Computed values

1. Rh (rhodium) in Fm-3m, no. 225, substitutional vanadium dopant: DFT-PBEsol (remark: this method missed its lab check) elastic dipole P, with Pij = P δij (positive for expansion of the host) -1.7 eV
2. B2 nickel monoaluminide, vanadium dopant on an Al site: DFT (r2SCAN) (remark: not checked against measurements) elastic dipole P, with Pij = P δij (positive for expansion of the host) 1.1 eV